Simulation summary

MgZn5Se2Te4 (P3m1) by M06-SX -> calculated band gap 1.76 eV
HfTi3O8 (Immm) by r2SCAN -> formation energy -3.41 eV/atom
Zn4SSeTe2 (P-4m2) by r2SCAN -> calculated band gap 1.49 eV
Y2Pt6Al (C2/m), (001) biaxial strain, ε∥ = +1.5%, ε⊥ = 0 by LDA -> density of states within about 0.2 eV of the Fermi level 0.434 states/eV per atom
Ba2LaTaO6 (R-3), -1% equibiaxial strain in (11-20) by mBJ (remark: doubtful: the cells may differ in a second way, such as a distortion that only some of them made, so their differences needn't come from the stated change) -> calculated band gap 4.88 eV
Ti2CoCuAl4 (R-3m) by vdW-DF-cx -> volume 14.1 Å³/atom
MgHg2Be2Te5 (R3m) by PET-OMAD-S (machine-learned potential) -> lowest optical phonon at the zone centre (negative if imaginary) 10.31 cm⁻¹
Hf5Os4Co (P4/mmm), +3% equibiaxial strain in (001) by vdW-DF3-opt2 -> volume 17.4 Å³/atom